crystal	system	functional	remark	bottom of the ALD process temperature window, scan of 50–400 °C [°C]
thermal ALD of rhodium on Rh(100) with [RhCl(CO)2]2 as the precursor and N2H4 as the co-reactant	doses: 10 Pa for 2 s then 100 Pa for 10 s, with 5 s purges	a mean-field microkinetic model on RPBE//rev-vdW-DF2 (worse than guessing on published processes)	this model missed its lab check; depends on steps whose barriers are unknown; the model has no sink for the precursor's carbon, so any that stays limits growth	150
thermal ALD of Ir on Ir(211) using Ir(acac)3 and HCOOH	doses: 10 Pa for 2 s then 100 Pa for 10 s, with 5 s purges, acac: acetylacetonate	a mean-field microkinetic model on r²SCAN+rVV10//rev-vdW-DF2 (worse than guessing on published processes)	this model missed its lab check; every site acts as a step edge in the model; the model has no sink for the precursor's carbon, so any that stays limits growth	350
thermal ALD of Pt on Pt(111) from Pt(CH3)2(cod), then O2	doses: 10 Pa for 2 s then 100 Pa for 10 s, with 5 s purges, cod: 1,5-cyclooctadiene	a mean-field microkinetic model on rev-vdW-DF2 (worse than guessing on published processes)	this model missed its lab check; the precursor already loosens a ligand as it lands; the model has no sink for the precursor's carbon, so any that stays limits growth; rests on which adsorbates are assumed to crowd each other; the precursor may go on decomposing, so the real window may end far lower; the film may be impure	250